Calculations on an As dangling bond (backed by two Ga) with added OH near the interface of Al2O3 on As-terminated GaAs(001) (0.7 Å into the GaAs from interface 1, the upper As-terminated (001) face of GaAs against Al2O3) with r2SCAN meta-GGA (remark: one site in one model; the site was built around H, so may be tight; a lower structure may be missing; the passivant doesn't stay bonded at the defect; the defect moves or rebonds away from this site; not checked against measurements) yield a passivation reaction energy (negative if exothermic) exchanging atoms with O2 molecules and H2 molecules (Fermi level at mid-gap of GaAs) of -3.67 eV and a passivation reaction energy (negative if exothermic) from H2O, releasing 1/2 H2 (Fermi level at mid-gap of GaAs) of -1.18 eV.